{"compound": "SnGe3Si2N8", "space_group": "Pm, monoclinic", "system": "+1.6% biaxial strain in the (001) plane, other dimensions held", "method": "CHGNet 0.3.0 (machine-learned potential)", "energy relative to the unstrained cell [meV/atom]": 6.855, "mean in-plane stress, positive in tension [GPa]": 5.104}
{"compound": "Ga2PAs", "space_group": "Cm", "system": "+3.6% biaxial strain in the (010) plane", "method": "GFN1-xTB (tight binding)", "energy relative to the unstrained cell [meV/atom]": 22.99, "mean in-plane stress, positive in tension [GPa]": 3.955}